Pt2CuAl (P4/mmm, No. 123) (uniaxially strained by +1.2% along [001]) was studied in GGA-PBEsol (remark: without LO-TO splitting), where its highest zone-center phonon frequency equals 261 cm⁻¹.
Within PBE+D3(BJ), LaOI (P4/nmm, No. 129) (remark: without LO-TO splitting) is found to have a highest zone-center phonon frequency of 446 cm⁻¹.
Within PET-OMat-S (machine-learned potential), Cd2HgZnS4 (P3m1, No. 156) (10% unlike-species pairs, P3m1 ordering) is found to have an energy relative to the P3m1 order with 40% unlike pairs of -0.679 meV/atom.
WMoO6 (P4mm, No. 99) was studied in GGA-PBEsol, where its volume equals 13.9 Å³ per atom.
Cs2TiBrI5 (I4mm, No. 107) was studied in DFT-LDA, where its formation energy equals -1.56 eV per atom.
AlNi (P4/mmm) (on the lattice of AlCu) was studied in r²SCAN, where its net magnetic moment equals 0.00 μB per atom.
Au2In3Sb (R3m) was studied in GGA-PBEsol, where its lattice constant a equals 4.635 Å, its lattice constant c equals 23.17 Å, its density equals 9.940 g/cm³, its mean distance to the nearest neighbour equals 2.835 Å, its shortest distance from Au to its first shell of neighbours equals 2.806 Å and its longest distance from Au to its first shell of neighbours equals 2.971 Å.
TaWCr2P4 (Amm2, No. 38) (at p = 9 GPa) was studied in r²SCAN, where its lattice constant a equals 3.113 Å, its lattice constant b equals 6.219 Å, its lattice constant c equals 10.88 Å, its density equals 9.342 g/cm³, its mean distance to the nearest neighbour equals 2.345 Å and its shortest distance from Cr to its first shell of neighbours equals 2.306 Å.